When the reaction O-H* + Y(MeCp)3 → O-Y(MeCp)2* + MeCpH (Y(MeCp)3 = tris(methylcyclopentadienyl)yttrium) at a full inhibitor layer of (dimethylamino)trimethylsilane (bound by SiMe3(NMe2) + H* → SiC3H9* + C2H7N; 2.8 per nm²), less one molecule per cell, on non-crystalline SiO2 with 4.1 surface OH groups per square nanometer (1.45 nm² cell) is calculated with r2SCAN+rVV10 (remark: one patch of a glass that a learned potential made; the slab has a lower form), the length of the reacting H–C bond in the transition-state structure is 1.39 angstrom, the length of the reacting Y–O bond in the transition-state structure is 2.40 angstrom, the length of the reacting O–H bond in the transition-state structure is 1.25 angstrom, the TS Y–C distance (reacting, shortest of 5) is 2.73 angstrom and the longest of 5 reacting Y–C distances in the TS geometry is 3.74 angstrom.